DFT results

Formula; Case; Theory; Remark; Result
cubic In₂O₃; complex of an In vacancy and Ti replacing In, on In bonded to 6 O at 2.18 Å on average and In bonded to 6 O at 2.19 Å on average, magnetization 2 μB per cell at charge +2 and 1 μB per cell at charge +1; DD-r2SCAN; "the same atoms are lower as another defect; such values missed their lab check"; "vertical emission energy for radiative capture of an electron by the defect in charge state +2 1.23 eV; vertical photoionization energy for electron emission from charge state +1 3.45 eV"
gas-phase dissociative ionization e⁻ + FeCpMe(CO)2 → FeCpMe(CO)⁺ + CO + 2 e⁻; -; PBE0-D3(BJ)//ωB97X-D3(BJ); "not checked against measurements; a ground state's spin is unsure"; 0 K thermochemical threshold energy 8.37 eV
otherwise H-covered Si(110); band of the bend of GeH bonded to Ge and two Si (2 modes per cell) at the reacting site after the step GeH4(g) → GeH3* + H* (at two bonded surface atoms (bare Ge and bare Ge)), 1.3 nm² cell; DFT-PBEsol; "not checked against measurements; the product may have lower forms; rough, from few k-points"; I_IR per cell (in-plane, x + y) 550 km/mol
Na-Sc codoped zincblende ZnO with 8.33% and 8.33% of the cations replaced, respectively; 0 GPa, Zn₄₀Na₄Sc₄O₄₈ quasirandom supercell, single configuration; DFT-PBEsol; not checked against measurements; energy above the wurtzite phase 14.0 meV per formula unit